DFT results

Compound; Symmetry; Case; Theory; Result; lab value
cubic Sr12RuGe3H6O4; Im-3; -; r2SCAN; heat of formation -1.4 eV/atom; -
orthorhombic Ba3ZnO4; Cmm2; -; r2SCAN; formation energy ΔEcp relative to the most competing phases 97 meV atom⁻¹; -
tetragonal CuHg2AlSe4; I-4; -; the study of doping limits (r²SCAN, against HSE06's band edges); "EC − EF at the n-type doping limit -0.13 eV; Fermi-level limit for hole doping, measured upward from the top of the valence band 0.25 eV"; -
rhombohedral Lu2NiSb2; R3m; -; r2SCAN; total magnetic moment per atom 0.0 μ_B/atom; -
InAl3As4; Pmn21; -; r2SCAN; calculated energy band gap 1.8 eV; -
orthorhombic GeOF2; Pnma; -; r²SCAN+rVV10; V/N 11 Å³ per atom; -
monoclinic Zn11Ni9Al2O22(OH)2; C2/m; -; r²SCAN+U; calculated energy band gap 2.0 eV; -
cubic MgHg3Se4; P-43m; -; r²SCAN+rVV10; K0 52 GPa; -
rhombohedral Lu3Bi13O24; R3; -; r2SCAN; "shear modulus G 33 GPa; Young's modulus E 82 GPa"; -
tetragonal Cs2LiAgTe2; P-4m2; (001) surface; r²SCAN+rVV10; "ionisation potential from a semi-local functional 2.02 eV; electron affinity at the semilocal level 0.38 eV"; -
Zn2BeS3; Cmc21; -; r2SCAN; "theoretical density 3.67 g/cc; formation energy ΔEcp relative to the most competing phases 37 meV atom⁻¹; energy of cohesion 3.63 eV/atom"; -
AuAl; P21/c; -; r2SCAN; "theoretical density 10.64 g/cc; formation energy ΔEcp relative to the most competing phases 60 meV atom⁻¹; energy of cohesion 3.86 eV/atom; density of states at the Fermi level 0.25 per eV per atom"; AuAl (distorted MnP (B31) type, P21/m): density 11 g/cm³ (X-ray density, Guinier X-ray diffraction)
monoclinic NaNi2CoO6; P2/m; -; r²SCAN+U+rVV10; heat of formation -1.1 eV/atom; -
K8Ba3PbIr4O16; Fmm2; -; r2SCAN; total magnetic moment per atom 0.0 μ_B/atom; -
Y2Te2Se; R-3m; -; r2SCAN; total magnetic moment per atom 0.0 μ_B/atom; -
monoclinic Mg20Sb13; C2/m; -; r²SCAN+rVV10; K0 28 GPa; -
orthorhombic Hf2SnSi; Pmma; -; r2SCAN; total magnetic moment per atom 0.0 μ_B/atom; -
orthorhombic Ta2MoN5; Cmcm; (110) surface; learned potential, on a structure that it relaxed and DFT didn't; "H adsorption energy from a machine-learned potential (geometry optimized with that potential, not DFT) -0.65 eV; MLIP adsorption energy of OH at the MLIP-relaxed geometry, without DFT relaxation -0.70 eV; MLIP adsorption energy of H relative to that of OH (MLIP-relaxed structure, no DFT relaxation) 0.05 eV"; -
triclinic Zr2Si2Te3S4; P-1; -; r²SCAN+rVV10; V/N 28 Å³ per atom; -
orthorhombic SrNdGaO4; Cmcm; -; r2SCAN; splitting between the top two valence bands at the VBM 0.02 eV; -
hexagonal Cs3C8; P-6m2; -; r²SCAN+rVV10; total magnetic moment per atom 0.0 μ_B/atom; -
rhombohedral Fe8Sb2O15; R32; (0001) surface; r²SCAN+U; ionization potential (IP) 5.5 eV; -
orthorhombic Co3Ga4; Amm2; -; r2SCAN; V/N 13 Å³ per atom; -
hexagonal Ba4CuAsS3; P6_3/mmc; -; r2SCAN; "shear modulus G 29 GPa; Young's modulus E 72 GPa"; -